- triclinic Ta₂Mo₉ (P-1, triclinic), (100) surface, slab thickness = 15.5 Å: GGA-PBEsol E_surf 3.57 J m⁻²
- orthorhombic SrCuCo₂F₈ (Cmmm, orthorhombic), (010) surface, slab thickness = 10.8 Å: MACE-MPA-0 (machine-learned potential) E_surf 0.29 J m⁻²
- CdCl2-type CoCl₂, atomically thin sheet, layer count 3: mTASK conduction band minimum below the vacuum level 4.22 eV
- rhombohedral V₃AgS₆ (R-3, rhombohedral), (11-20) surface, slab thickness = 8.2 Å: HSE E_vac − E_VBM 5.90 eV